At the r²SCAN+rVV10 level, the (041) face of MgLi2Ge3 (Cmcm, #63) (remark: perhaps lowered by a distortion) shows a specific surface energy of 0.76 J/m².

According to r²SCAN+rVV10, the (112) face of AgRbH3 (I4/mmm, #139) has a specific surface energy of 0.32 J/m².

According to r²SCAN+rVV10, the (011) face of IrTe3 (P2_1/c, #14) has a specific surface energy of 0.64 J/m².

According to DFT-r2SCAN, the (211) face of NiSmSrO4 (I4mm, #107) has a specific surface energy of 1.33 J/m².

At the r²SCAN+rVV10 level, the (11-20) face of MgY3LiAs4 (R3m, #160) shows a specific surface energy of 1.38 J/m².

According to DFT-r2SCAN, the (10-12) surface of LuBO3 (P-62c) has a specific surface energy of 1.36 J/m².

According to DFT-r2SCAN, the (103) surface of Os2TiAl (P4/mmm) has a specific surface energy of 3.01 J/m².

At the r²SCAN+rVV10 level, the (0001) face of CdMg2B2 (R-3m, #166) shows a specific surface energy of 0.99 J/m².